Hf2TiN2 in C2/m, (001) surface, 11.3 Å film by hybrid DFT (HSE06) → calculated band gap 0.00 eV
CsRbHOCl in Cm by r2SCAN+D4 → calculated band gap 3.79 eV
Pt3Au2Cu4 in C2/m by OFR2 → calculated band gap 0.00 eV
potassium silver vanadium selenide K2AgVSe4 in Fddd by hybrid DFT (HSE06) → calculated band gap 1.95 eV
titanium gallium silicide Ti2GaSi2 in C2/m by PBEsol+DMFT → calculated band gap 0.00 eV
scandium hafnium titanium antimonide ScHfTi2Sb2 in I4mm, (100) facet, 3.9 Å thin film by r2SCAN+SOC → calculated band gap 0.00 eV
NiAs-type IrSb(11-20) surface, 8.0 Å thin film by hybrid DFT (HSE06) → calculated band gap 0.00 eV
HfSe4 in P4/mcc by HISS → calculated band gap 0.00 eV
indium zinc vanadium fluoride InZnVF6 in P312, (11-20) facet, 5.3 Å thin film by hybrid DFT (HSE06) → calculated band gap 4.17 eV
Nb3N in Pnma, (100) surface, 8.2 Å film by hybrid DFT (HSE06) → calculated band gap 0.00 eV
In6Te2SeS12 in I4/m by B3LYP → calculated band gap 2.82 eV
rubidium calcium chloride RbCa2Cl5 in Immm, (100) facet, 4.2 Å thin film by BLYP+D3(BJ) → calculated band gap 5.17 eV
Ti6CN2O3(100) surface in C2/m, 12.8 Å thin film by hybrid DFT (HSE06) → calculated band gap 0.00 eV
cadmium niobium oxide CdNb2O6 in C2/m by DFT-LDA → calculated band gap 3.31 eV
Cu-In-Sn compound Cu6InSn in P-6m2, (11-20) facet, 5.4 Å thin film by HISS → calculated band gap 0.00 eV
barium titanium selenide Ba2Ti3Se8 in C2/m, (110) facet, 6.6 Å thin film by DFT (PBEsol) → calculated band gap 0.57 eV
terbium boride TbB12 in Fm-3m by hybrid DFT (HSE06) → calculated band gap 0.00 eV [measured: band gap 0 eV (UB12 type, metallic, no gap)]
V-W compound V4W5 in I4/mmm, (110) facet, 13.0 Å thin film by DFT-LDA → calculated band gap 0.00 eV
Fe2Ge in I4/mmm, (100) surface, 7.6 Å film by DFT (r2SCAN) → calculated band gap 0.00 eV
Cu-Al compound Cu2Al, slab model of the (001) surface, ~11 Å thick by hybrid DFT (HSE06) → calculated band gap 0.00 eV
tungsten titanium oxide WTiO4 in P2_1, (001) facet, 10.1 Å thin film by HISS+SOC → calculated band gap 0.90 eV
MgCdSSe(100) surface in Pmn2_1, 10.4 Å thin film by HSEsol → calculated band gap 3.00 eV
CaBiSbO6 in P312 by AM05 → calculated band gap 1.59 eV
Ag2HgSeI2 in Cmc2_1 by evGW@r2SCAN → calculated band gap 2.83 eV
calcium lanthanum copper oxide CaLa2Cu2O6 in I4/mmm by hybrid DFT (HSE06) → calculated band gap 0.00 eV
lead oxide PbO in P2_12_12_1 by hybrid DFT (HSE06) → calculated band gap 2.89 eV [measured: PbO (α-PbO litharge, tetragonal, P4/nmm): band gap 1.92 eV]
Sr2PbSnO6 in P21/c, (010) surface, 11.8 Å film by PBEsol+D3(BJ) → calculated band gap 0.91 eV
Rh-In-Bi compound RhInBi in F-43m, (110) facet, 6.8 Å thin film by SG4 → calculated band gap 0.00 eV
Hf-Ti-Nb-Pd compound HfTiNbPd in P4mm, (110) facet, 6.9 Å thin film by hybrid DFT (HSE06) → calculated band gap 0.00 eV
Co-Cu compound CoCu8 in I4/mmm, (001) facet, 5.3 Å thin film by HSE12s → calculated band gap 0.00 eV
Zr3C2 in R-3m, (11-20) surface, 5.0 Å film by hybrid DFT (HSE06) → calculated band gap 0.00 eV
Mg-Sc-Rh-Pd compound MgScRhPd, slab model of the (110) surface, thickness ~11 Å, Cd replacing the outermost Mg atoms by DFT (PBEsol) → calculated band gap 0.00 eV